Within r2SCAN, RaSi7P10 (P1) (no spin) is found to have a formation energy of -0.36 eV per atom.
In the lab, NaOH (Cmcm) shows a formation enthalpy of -427 kJ/mol (298 K). sodium hydroxide (Pbcm) was studied in r2SCAN, where its formation energy equals -1.44 eV per atom.